Computed values

amorphous SiO2 surface bearing 4.1 OH groups per nm², reaction O-[C2H6ClSi]* + MoCl5 → O-MoCl4* + [C2H6ClSi]Cl at a full inhibitor layer of dichlorodimethylsilane (bound by SiMe2Cl2 + H* → SiC2H6Cl* + HCl; 2.8 per nm²), less one molecule per cell,, 1.45 nm² of surface per supercell
functional: rev-vdW-DF2//r²SCAN+rVV10
remark: not checked against measurements; from a constrained structure, not a true saddle; one patch of a glass that a learned potential made; the slab has a lower form; the true top may be higher
transition-state energy (relative to the separated reactants): 0.66 eV
activation barrier (from the adsorbed state): 1.24 eV

amorphous Si3N4, surface groups: 4.3 NH2/nm² + 4.3 NH/nm², reaction [C5H7O2]* + Hf(NMe2)4 → NMe2* + [C5H7O2]Hf(NMe2)3 (Hf(NMe2)4 = tetrakis(dimethylamido)hafnium) at a full inhibitor layer of acetylacetone (enol) (bound by Hacac + NH2* → C5H7O2* + NH3; 3.4 per nm²), 1.16 nm² of surface per supercell
functional: HSE06-D3(BJ)//r²SCAN+rVV10
remark: not checked against measurements; from a constrained structure, not a true saddle; its edge-sharing tetrahedra may be unusually reactive; one patch of a glass that a learned potential made; other bonds change too; the slab has a lower form
transition-state energy (relative to the separated reactants): 4.96 eV
activation barrier (from the adsorbed state): 5.89 eV

clean (110) surface of tungsten, reaction [C5H7O2]* + MoCl5 → Cl* + [C5H7O2]MoCl4* at a full inhibitor layer of acetylacetone (enol) (bound by Hacac → C5H7O2* + ½ H2; 2.7 per nm²), 1.48 nm² of surface per supercell
functional: r²SCAN+rVV10
remark: not checked against measurements; a lower path may exist; the top may be a constrained point on the way into the layer
transition-state energy (relative to the separated reactants): -0.98 eV

bare Ru(0001), reaction Ru(tmm)(CO)3 → C7H5O3Ru* + H* (by C-H scission; Ru(tmm)(CO)3 = tricarbonyl(trimethylenemethane)ruthenium) at a full inhibitor layer of benzaldehyde (bound by benzaldehyde → C7H5O* + ½ H2; 2.5 per nm²), 1.57 nm² cell
functional: rev-vdW-DF2//r²SCAN+rVV10
remark: not checked against measurements; the inhibitors move aside, over an unknown barrier
transition-state energy (relative to the separated reactants): 1.57 eV
activation barrier (from the adsorbed state): 2.18 eV
shift of the transition-state energy by the inhibitor (inhibited less uninhibited surface, each at its best site): 4.60 eV
reaction energy (from the separated reactants to the adsorbed products): 0.96 eV